Computed values

K₂NaSbSe₄ [I4̄2m, No. 121] by r2SCAN+rVV10 -> density 3.85 g/cm^3, energy above the convex hull of competing phases -11 meV/atom, cohesive energy 3.06 eV per atom
wurtz-stannite Li₂CdGeO₄ by r2SCAN meta-GGA -> density 4.70 g/cm^3, energy above the convex hull of competing phases -23 meV/atom, cohesive energy 4.37 eV per atom
NiBi₆Br [Cm, No. 8] by r2SCAN+rVV10 -> density 9.17 g/cm^3, energy above the convex hull of competing phases 42 meV/atom, cohesive energy 2.80 eV per atom, density of states at the Fermi level 0.30 per eV per atom
LiPdH₂ [R3̄m, No. 166] by r2SCAN meta-GGA -> density 5.68 g/cm^3, cohesive energy 2.86 eV per atom, density of states at the Fermi level 0.144 per eV per atom
hexagonal lithium zinc antimonide by r2SCAN+rVV10 -> density 5.38 g/cm^3, energy above the convex hull of competing phases -52 meV/atom, cohesive energy 2.47 eV per atom [lab value: density 5.222 g/cm³ (GaGeLi type)]
NaSH [P4mm] by r2SCAN+rVV10 -> density 1.45 g/cm^3, energy above the convex hull of competing phases 94 meV/atom, cohesive energy 2.91 eV per atom [lab value: NaSH (R-3m): density 1.79 g/cm³ (given as specific gravity)]
Na2MgGeS4 [I-4] by rev-vdW-DF2 -> density 2.37 g/cm^3, energy above the convex hull of competing phases 24 meV/atom
SrRu₂P₂ [I4/mmm, No. 139] by r2SCAN meta-GGA -> density 6.33 g/cm^3, energy above the convex hull of competing phases -221 meV/atom, density of states at the Fermi level 0.31 per eV per atom
PdSi₅P₄ [I4̄, No. 82] by r2SCAN+rVV10 -> density 3.33 g/cm^3, energy above the convex hull of competing phases 26 meV/atom, cohesive energy 4.49 eV per atom
Na3AlAs2 [Ibam] by r2SCAN+rVV10 -> density 2.88 g/cm^3, energy above the convex hull of competing phases -40 meV/atom, cohesive energy 2.86 eV per atom [lab value: density 2.8 g/cm³ (orthorhombic, calculated from lattice parameters, X-ray)]
Sn2TeI2 [R-3m] by r2SCAN+rVV10 -> density 5.54 g/cm^3, energy above the convex hull of competing phases 13 meV/atom, cohesive energy 2.88 eV per atom
BaSn₃ [P6₃/mmc, No. 194] by r2SCAN meta-GGA -> density 6.34 g/cm^3, energy above the convex hull of competing phases 29 meV/atom, cohesive energy 3.45 eV per atom, density of states at the Fermi level 0.40 per eV per atom
Lu₂Rh₃Cd [P3̄m1, No. 164] by r2SCAN meta-GGA -> density 12.15 g/cm^3, energy above the convex hull of competing phases -16 meV/atom, cohesive energy 5.16 eV per atom, density of states at the Fermi level 0.19 per eV per atom
MgAuAl [Pnma, No. 62] by GGA-PBE -> density 7.45 g/cm^3, energy above the convex hull of competing phases -35 meV/atom, cohesive energy 3.16 eV per atom, density of states at the Fermi level 0.35 per eV per atom
Sb2Te [P-3m1] by r2SCAN+rVV10 -> density 6.84 g/cm^3, cohesive energy 2.67 eV per atom, density of states at the Fermi level 0.583 per eV per atom
Zr₃AlN [Cmcm, No. 63] by r2SCAN meta-GGA -> density 5.97 g/cm^3, energy above the convex hull of competing phases -44 meV/atom, cohesive energy 6.19 eV per atom, density of states at the Fermi level 0.51 per eV per atom